Calculated properties

| Formula | Space group | Case | Functional | Result |
|---|---|---|---|---|
| cubic ZnTe | F4̄3m | substitutional Bi impurity at the Zn site (Bi_Zn) | r2SCAN+rVV10 | Bader charge on Bi for defect charge state q = +1 0.75 e; Bader charge on Bi for defect charge state q = 0 0.51 e; Bader charge on Bi for defect charge state q = -1 0.34 e |
| 2H-MoSe₂ | - | substitutional Bi impurity at the Mo site (Bi_Mo) | r2SCAN+rVV10 | Bader charge on Bi for defect charge state q = +1 1.10 e; Bader charge on Bi for defect charge state q = -2 1.04 e |
| galena (PbS) | Fm-3m | Bi on S's site | r2SCAN+rVV10 | Bader charge on Bi for defect charge state q = -1 -0.69 e |
| cubic ordered ZnSe₀.₂₅S₀.₇₅ | P4̄3m | substitutional Bi impurity at the Zn site (Bi_Zn), an ordered alloy | r²SCAN | Bader charge on Bi for defect charge state q = +1 1.27 e; Bader charge on Bi for defect charge state q = -1 0.64 e |